DFT results

| Formula | Symmetry | Case | Theory | Result |
|---|---|---|---|---|
| Sn2SSeTe2 | P3m1 | under biaxial strain of -2% in the (0001) plane | r2SCAN+rVV10 | density of states N(E) averaged over approximately E_F ± 0.2 eV 0.261 states/eV per atom; E_strained − E_unstrained 7.452 meV/atom; mean in-plane normal stress in the tension-positive convention -2.044 GPa |
| In2RbK3Sb2 | Pm | - | r2SCAN | polycrystalline shear modulus in the Voigt-Reuss-Hill approximation 9.15 GPa; Young's modulus (Voigt–Reuss–Hill average) 22.89 GPa; Poisson's ratio (Voigt–Reuss–Hill average) 0.251; longitudinal acoustic velocity (polycrystalline average) 2.715 km s⁻¹; transverse elastic wave velocity in the polycrystal 1.566 km s⁻¹ |